With optB88-vdW//rev-vdW-DF2, we obtain for the surface reaction CH3CH2C(O)CCCHCHCH(ads) + O(ads) → CH3CH2C(O)CCCHCHC(ads) + OH(ads) on Mo(321) (remark: not checked against measurements) a reaction energy E_rxn, non-interacting separate adsorbates of 0.22 eV.

With rev-vdW-DF2//r²SCAN+rVV10, we obtain for the reaction Mo(NMe2)3* + H2 → MoH(NMe2)2* + HNMe2 on amorphous SiO2 surface with 4.1 OH groups per nm² after tetrakis(dimethylamido)molybdenum reacts with O-H* to form O-Mo(NMe2)3* and release dimethylamine (slab cell with a surface area of 1.45 nm²) (remark: not checked against measurements; one patch of a glass that a learned potential made; the slab has a lower form) an energy change of reaction from isolated reactants to adsorbed products of 0.23 eV.

With RPBE//rev-vdW-DF2, we obtain for the reaction Ir(acac)(CO)* → Ir(acac)* + CO* on Ir(111) (acac: acetylacetonate) (remark: this method puts whole depositions too far uphill) a reaction energy E_rxn, non-interacting separate adsorbates of 0.39 eV.

With RPBE//r²SCAN+rVV10, we obtain for the etch step *RuCl3 + *Cl → RuCl4(g) (the Ru is an adatom, and takes Cl from the terrace) on Ru(0001) with 1.0×10¹⁴ cm⁻² Cl adsorbed on the terrace (A = 1.01 nm² per surface cell) (remark: not checked against measurements; the initial surface has a lower form) a reaction energy to the adsorbed product in its lowest form found of 0.02 eV.

Calculations on CH2C(O)O* dissociation to CHC(O)O* + H* at the (111) surface of rhodium with RPBE//rev-vdW-DF2 (remark: not checked against measurements) yield a reaction energy E_rxn, non-interacting separate adsorbates of 0.11 eV.

Calculations on the elementary step Ti(CH2)(CH3)* → Ti(CH3)* + CH2* over the Si termination of C49-TiSi2(021) indexed with a < c < b with rev-vdW-DF2 (remark: this method puts whole depositions too far uphill) yield a reaction energy E_rxn, non-interacting separate adsorbates of 0.02 eV.

Calculations on the reaction AsH2* → AsH* + H* (decomposition of an adsorbed fragment; the group's H moves to a surface Si atom that is two bonds from its site, and its As atom bonds to a surface Si atom that is two bonds from its site) at the two atoms of one dimer (Si-AsH2 and Si-H) on otherwise clean Si(001)-(2×1) surface (lateral cell area of 2.36 nm²) with RPBE//r²SCAN+rVV10 (remark: not checked against measurements; a bare dimer is flat rather than buckled in some state) yield a ΔE_rxn, product at the best site found of -0.76 eV.

Calculations on the surface reaction SiH4(ads) + Br(ads) → SiH3(ads) + HBr(ads) on W(110) with RPBE//rev-vdW-DF2 (remark: not checked against measurements) yield a reaction energy E_rxn, non-interacting separate adsorbates of 1.98 eV.

Calculations on the surface reaction Zn(acac)(ads) → Zn(ads) + acac(ads) on Cu(111) (acac: acetylacetonate) with optB88-vdW//rev-vdW-DF2 (remark: this method puts whole depositions too far uphill) yield a reaction energy E_rxn, non-interacting separate adsorbates of 0.77 eV.

Calculations on the reaction CH2CHCHCCH2* → CH2CCHCCH2* + H* on Ni/Si-terminated NiSi(010) (axes b < a < c) with r²SCAN+rVV10//rev-vdW-DF2 (remark: not checked against measurements) yield a reaction energy E_rxn, non-interacting separate adsorbates of -0.03 eV.

With RPBE//rev-vdW-DF2, we obtain for the reaction Al(EtCp)I2* → AlI2* + (EtCp)* on Al/Ir-terminated IrAl(110) (remark: this method puts whole depositions too far uphill) a reaction energy E_rxn, non-interacting separate adsorbates of -0.06 eV.

Calculations on the reaction OH* + MeSO3H → O3SMe* + H2O (MeSO3H = methanesulfonic acid) on amorphous HfO2 with 6.7 OH per nm² (1.19 nm² cell) with optB88-vdW//r²SCAN+rVV10 (remark: not checked against measurements; one patch of a glass that a learned potential made) yield an energy change of reaction from isolated reactants to adsorbed products of -1.98 eV and a ΔE_rxn (separated reactants → separated products, surface annealed) of -0.82 eV.

Calculations on the transformation of surface-bound Ti(NH)F2 into surface-bound Ti(HF)NF on the nitrogen/titanium-terminated (100) face of TiN with r²SCAN+rVV10//rev-vdW-DF2 (remark: this method puts whole depositions too far uphill) yield a reaction energy E_rxn, non-interacting separate adsorbates of 2.63 eV.

Calculations on the reaction CH3CH2CH* → CH3CH2C* + H* on Co(0001) with r²SCAN+rVV10//rev-vdW-DF2 (remark: not checked against measurements) yield a reaction energy E_rxn, non-interacting separate adsorbates of -0.49 eV.